Calculated properties

PaSiSe [Immm] | r²SCAN | elongation of the equilibrium crystal shape 1.01 | flatness of the Wulff polyhedron 1.81 | area fraction of the dominant facet family in the Wulff shape 54 % | weighted surface energy of the Wulff shape 0.50 J/m2 | 5 nm particle formation energy -0.693 eV per atom | sphericity of the Wulff shape 0.85
Ir8Pd3Hg3CdGa3Al6 [P4mm] | r²SCAN | elongation of the equilibrium crystal shape 1 | flatness of the Wulff polyhedron 1.38 | weighted surface energy of the Wulff shape 1.27 J/m2 | 5 nm particle formation energy -0.514 eV per atom | sphericity of the Wulff shape 0.88
Ge3Si [P-4m2] | r2SCAN+rVV10 | elongation of the equilibrium crystal shape 1.02 | flatness of the Wulff polyhedron 1 | area fraction of the dominant facet family in the Wulff shape 38 % | weighted surface energy of the Wulff shape 1.36 J/m2 | 5 nm particle formation energy 0.238 eV per atom | sphericity of the Wulff shape 0.97
CsSr3Nb8O16 [P-1] | r²SCAN | elongation of the equilibrium crystal shape 1.06 | flatness of the Wulff polyhedron 3.67 | area fraction of the dominant facet family in the Wulff shape 67 % | weighted surface energy of the Wulff shape 0.74 J/m2 | 5 nm particle formation energy -2.697 eV per atom | sphericity of the Wulff shape 0.67
SnSb2Te [R3m] | r2SCAN+rVV10 | elongation of the equilibrium crystal shape 1
TmRhSn [P-62m] | r²SCAN | elongation of the equilibrium crystal shape 1 | flatness of the Wulff polyhedron 1.12 | weighted surface energy of the Wulff shape 1.32 J/m2 | 5 nm particle formation energy -0.769 eV per atom | sphericity of the Wulff shape 0.95 | {0001} Wulff area fraction 0.0 %
Ge17Se2 [P2_1/m] | r2SCAN+rVV10 | elongation of the equilibrium crystal shape 1.04 | flatness of the Wulff polyhedron 4.38 | area fraction of the dominant facet family in the Wulff shape 69 % | weighted surface energy of the Wulff shape 0.47 J/m2 | 5 nm particle formation energy 0.102 eV per atom | sphericity of the Wulff shape 0.64
Cs3BiSe4 [P2_12_12_1] | r2SCAN+rVV10 | elongation of the equilibrium crystal shape 1.05 | flatness of the Wulff polyhedron 1.05 | area fraction of the dominant facet family in the Wulff shape 35 % | weighted surface energy of the Wulff shape 0.26 J/m2 | 5 nm particle formation energy -0.928 eV per atom | sphericity of the Wulff shape 0.94
Cr2(CN2)3 [R-3c] | r²SCAN | elongation of the equilibrium crystal shape 2.1 | flatness of the Wulff polyhedron 1 | area fraction of the dominant facet family in the Wulff shape 93 % | weighted surface energy of the Wulff shape 0.74 J/m2 | 5 nm particle formation energy -0.187 eV per atom | sphericity of the Wulff shape 0.75
AcTh3Ru4 [Pm] | r²SCAN | elongation of the equilibrium crystal shape 1.04 | flatness of the Wulff polyhedron 1.42 | area fraction of the dominant facet family in the Wulff shape 37 % | weighted surface energy of the Wulff shape 1.04 J/m2 | 5 nm particle formation energy -0.188 eV per atom | sphericity of the Wulff shape 0.89
Ta19Nb4Pb2 [I4/m] | r²SCAN | elongation of the equilibrium crystal shape 1.03 | flatness of the Wulff polyhedron 1 | area fraction of the dominant facet family in the Wulff shape 27 % | weighted surface energy of the Wulff shape 2.32 J/m2 | 5 nm particle formation energy 0.372 eV per atom | sphericity of the Wulff shape 0.97
SrGa4O7 [C2/c] | r²SCAN | elongation of the equilibrium crystal shape 1.13 | flatness of the Wulff polyhedron 1.08 | area fraction of the dominant facet family in the Wulff shape 28 % | weighted surface energy of the Wulff shape 1.12 J/m2 | 5 nm particle formation energy -2.176 eV per atom | sphericity of the Wulff shape 0.94
U3Ir3Sb4 [I-43d] | r²SCAN | elongation of the equilibrium crystal shape 1 | flatness of the Wulff polyhedron 1 | weighted surface energy of the Wulff shape 1.06 J/m2 | 5 nm particle formation energy -0.490 eV per atom | sphericity of the Wulff shape 0.96 | {100} Wulff area fraction 4 %
KTl3Zn2B4O10 [P-1] | r²SCAN | elongation of the equilibrium crystal shape 1.96 | flatness of the Wulff polyhedron 4.46 | area fraction of the dominant facet family in the Wulff shape 75 % | weighted surface energy of the Wulff shape 0.14 J/m2 | 5 nm particle formation energy -1.943 eV per atom
AuZn4 [I4/m] | r2SCAN+rVV10 | elongation of the equilibrium crystal shape 1 | flatness of the Wulff polyhedron 1.01 | weighted surface energy of the Wulff shape 0.86 J/m2 | 5 nm particle formation energy 0.001 eV per atom | sphericity of the Wulff shape 0.88
Tl2YSb4O12Cl [P-31c] | r2SCAN+rVV10 | elongation of the equilibrium crystal shape 1 | flatness of the Wulff polyhedron 3.99 | area fraction of the dominant facet family in the Wulff shape 67 % | weighted surface energy of the Wulff shape 0.53 J/m2 | 5 nm particle formation energy -1.722 eV per atom | sphericity of the Wulff shape 0.67
BaSrCa4Ru8Si8 [P-42m] | r²SCAN | elongation of the equilibrium crystal shape 1.03 | flatness of the Wulff polyhedron 1 | weighted surface energy of the Wulff shape 1.45 J/m2 | 5 nm particle formation energy -0.432 eV per atom | sphericity of the Wulff shape 0.97
Sc6N5 [C2/m] | r²SCAN | elongation of the equilibrium crystal shape 1 | flatness of the Wulff polyhedron 1 | area fraction of the dominant facet family in the Wulff shape 67 % | weighted surface energy of the Wulff shape 1.37 J/m2 | 5 nm particle formation energy -1.842 eV per atom | sphericity of the Wulff shape 0.81
Sc9Mg3O2 [P-3m1] | r²SCAN | elongation of the equilibrium crystal shape 1 | flatness of the Wulff polyhedron 1.05 | area fraction of the dominant facet family in the Wulff shape 37 % | weighted surface energy of the Wulff shape 1.17 J/m2 | 5 nm particle formation energy -0.729 eV per atom | sphericity of the Wulff shape 0.93
CsInB2N2 [R-3m] | r2SCAN+rVV10 | elongation of the equilibrium crystal shape 1 | area fraction of the dominant facet family in the Wulff shape 82 %
Zr8C2N [C2/m] | r²SCAN (remark: with most of the surface rearranged) | elongation of the equilibrium crystal shape 1.02 | flatness of the Wulff polyhedron 1.05 | area fraction of the dominant facet family in the Wulff shape 27 % | weighted surface energy of the Wulff shape 1.82 J/m2 | 5 nm particle formation energy -0.429 eV per atom | sphericity of the Wulff shape 0.94
Hf4ZrN4 [I4/m] | r²SCAN | elongation of the equilibrium crystal shape 1 | flatness of the Wulff polyhedron 1.01 | area fraction of the dominant facet family in the Wulff shape 66 % | weighted surface energy of the Wulff shape 1.71 J/m2 | 5 nm particle formation energy -1.520 eV per atom | sphericity of the Wulff shape 0.82
BaLaO [P4/nmm] | r²SCAN | elongation of the equilibrium crystal shape 1 | flatness of the Wulff polyhedron 1.24 | area fraction of the dominant facet family in the Wulff shape 31 % | weighted surface energy of the Wulff shape 0.46 J/m2 | 5 nm particle formation energy -1.882 eV per atom | sphericity of the Wulff shape 0.92
Ta21Se4S3 [Cm] | r²SCAN | elongation of the equilibrium crystal shape 1.04 | flatness of the Wulff polyhedron 18.80 | area fraction of the dominant facet family in the Wulff shape 91 % | weighted surface energy of the Wulff shape 0.25 J/m2 | sphericity of the Wulff shape 0.31